First-principles data

rutile TiO2 with 1 Mg for Ti and 2 Sb for Ti in 16 formula units, lowest arrangement found, stress-free, space group P1, the ideal rutile cell's axes a ≤ b; PBEsol (remark: not checked against measurements; the rutile cell can't hold a distortion that may lower it; functionals disagree on whether it's polar; the cell is polar, so this may be a frozen ferroelectric's response; undoped rutile TiO2 comes out much too soft; includes local shifts around the defects); ionic polarization from formal charges 8.8 μC/cm²
perovskite BaTiO3 with 1 Bi for Ba and 1 Li for Ba in 8 formula units, lowest arrangement found, stress-free, space group P4mm, pseudocubic axes a ≤ b ≤ c; r2SCAN+rVV10 (remark: not checked against measurements; the cell is polar, so this may be a frozen ferroelectric's response; includes local shifts around the defects); ionic polarization from formal charges 41.8 μC/cm²
KNbO3 (perovskite), (110) film, biaxial ε_∥ = -2%, SG Amm2, pc axes a ≤ b; r2SCAN+rVV10 (remark: not checked against measurements; the cell is polar, so this may be a frozen ferroelectric's response); ionic polarization from formal charges 25.6 μC/cm²
perovskite cell of 8 CaTiO3 units with co-substitution of 1 Ca by La and 1 Ti by Sc, one quasirandom arrangement, vanishing stress tensor, sp. gr. P1, pseudocubic directions labeled so that a ≤ b ≤ c; PBEsol (remark: not checked against measurements; the perovskite cell's tilts and polarity may come from its cation order; functionals disagree on how polar it is; the cell is polar, so this may be a frozen ferroelectric's response; includes local shifts around the defects); ionic polarization from formal charges 7.4 μC/cm²
8-formula-unit perovskite BaZrO3 cell containing 2 Sc in place of Zr and 1 vacant O site, lowest-energy supercell configuration found, free of stress, orthorhombic Amm2, pseudocubic cell edges a ≤ b ≤ c; LDA (remark: not checked against measurements; functionals disagree on whether it's polar; the cell is polar, so this may be a frozen ferroelectric's response; includes local shifts around the defects); ionic polarization from formal charges 1.0 μC/cm²
perovskite cell of 8 SrZrO3 units with co-substitution of 1 Zr by Ga and 1 O by F, lowest-energy config. found, stress = 0, SG P1, pseudocubic a ≤ b ≤ c; LDA (remark: not checked against measurements; the cell is polar, so this may be a frozen ferroelectric's response; includes local shifts around the defects); ionic polarization from formal charges 1.6 μC/cm²
rutile TiO2 with 2 Sc for Ti and 1 O vacancy in 8 formula units, lowest arrangement found, (101) film clamped to the lattice of MoO2, space group P1, the ideal rutile cell's axes; r2SCAN+rVV10 (remark: not checked against measurements; the film keeps a shear from its dopants' order; undoped rutile TiO2 comes out much too soft; includes local shifts around the defects); ionic polarization from formal charges 8.3 μC/cm²
anatase-phase TiO2 with 1 Sc substituted for Ti and 1 Li inserted interstitially in a cell of 16 formula units, most stable configuration found, fully relaxed cell, orthorhombic Pmm2, parent anatase axes with a ≤ b; r2SCAN+rVV10 (remark: not checked against measurements; the cell is polar, so this may be a frozen ferroelectric's response; includes local shifts around the defects); ionic polarization from formal charges 1.0 μC/cm²
TiO2 in the rutile structure with Ti partially replaced by Be and Sb (1 and 2, respectively, in 16 formula units), space group P1, lowest-energy configuration sampled, fully relaxed at zero pressure, a ≤ b in the parent rutile frame; LDA (remark: not checked against measurements; the rutile cell is partly reconstructed; the rutile cell can't hold a distortion that may lower it; the cell is polar, so this may be a frozen ferroelectric's response; undoped rutile TiO2 comes out much too soft; includes local shifts around the defects); ionic polarization from formal charges 11.9 μC/cm²
perovskite BaTiO3 with 2 La for Ba and 2 Ga for Ti in 8 formula units, one quasi-random cell, stress-free, space group Cm, pseudocubic axes a ≤ b ≤ c; LDA (remark: not checked against measurements; the cell is polar, so this may be a frozen ferroelectric's response; includes local shifts around the defects); ionic polarization from formal charges 8.7 μC/cm²
Be-substituted rocksalt MgO (4 Be_Mg per 16-f.u. cell), one SQS, (111) film clamped to the NbN lattice, space group P1, pseudocubic axes a ≤ b ≤ c; PBEsol (remark: not checked against measurements; the rock-salt cell is probably only metastable; the rock-salt cell is far from its ideal form; for one orientation of the dopants; the film keeps a shear from its dopants' order; includes local shifts around the defects); ionic polarization from formal charges 26.0 μC/cm²
perovskite superlattice with SrTiO3 and CaTiO3 layered parallel to the (001) plane, 3/1 period, free-standing, orthorhombic Pmc2_1, a_pc ≤ b_pc; r2SCAN+rVV10 (remark: not checked against measurements; the cell is polar, so this may be a frozen ferroelectric's response; omits the quantum motion that keeps real SrTiO3 non-polar); ionic polarization from formal charges 9.4 μC/cm²
anatase TiO2:La,V (1 La and 1 V at Ti sites, 16-formula-unit cell), space group P1, fully optimized lattice, most stable atomic arrangement found, axes referred to ideal anatase with a ≤ b; PBEsol (remark: not checked against measurements; the cell is polar, so this may be a frozen ferroelectric's response; includes local shifts around the defects); ionic polarization from formal charges 7.5 μC/cm²
8-formula-unit perovskite SrZrO3 cell containing 2 Nb in place of Zr and 1 vacant Sr site, lowest-energy config. found, stress = 0, SG P1, pseudocubic a ≤ b ≤ c; r2SCAN+rVV10 (remark: not checked against measurements; the cell is polar, so this may be a frozen ferroelectric's response; includes local shifts around the defects); ionic polarization from formal charges 4.7 μC/cm²